Simulation summary

According to PBEsol on r2SCAN+rVV10 geometries, a free-standing (111) slab of monoclinic (P21/c) ZrO$_2$ with 5 cation layers (with 1 adsorbed NH$_3$ per face in a 49 Å² surface unit cell) (remark: not checked against measurements; sensitive to the arrangement of H) has a magnitude of the difference between its faces' vacuum levels of 0.00 eV. At the PBE0-D3(BJ) on r2SCAN+rVV10 geometries level, the reaction Si-N + CH3OH → Si-OCH3 + H-N of one molecule with one Si-N bond in amorphous hydrogenated silicon nitride (SiN:H) with 20 atomic percent hydrogen (simulation cell Si$_{44}$N$_{62}$H$_{26}$) (at one 1.79 Å bond picked for a low transition state and for a low product, with the attacked Si bonded to 1 H and 3 N, and the leaving N to 1 H and 2 Si at angles of 109° and 136° to the bond) (remark: not checked against measurements; the glass is a bond-switching model; includes a lasting rearrangement of the glass) shows an energy of the molecule beside the bond before it reacts (relative to the free gas and the empty glass) of 0.06 eV. According to r²SCAN, the (111) surface of CoSi$_2$ (cobalt disilicide) (No. 225) (fluorite-type structure, 15.3 Å slab, relaxed in the 1×1 cell, cut between atomic planes 1.53 Å apart, with Si outermost on both sides, for the Co atom 0.65 Å below the outermost atom) has an outward displacement from the bulk site of 0.00 Å, a lateral displacement from the bulk site of 0.00 Å, a Bader charge of -1.09 e and a shortest Co-Si distance of 2.263 Å. According to r²SCAN, a V$_{\mathrm{O}}$-In$_{\mathrm{Hf}}$ pair in monoclinic hafnium(IV) oxide (No. 14) (O site, CN = 3 (Hf), d$_{avg}$ = 2.08 Å, M = 0 μB (q = -1), 1 μB (q = -2)) (remark: one charge would lose its carrier to a band; from an extrapolated curve; such values missed their lab check) has a relaxation energy (charge -2, from the geometry of charge -1) of 0.72 eV and a Huang Rhys factor (charge -2, from the geometry of charge -1) of 19.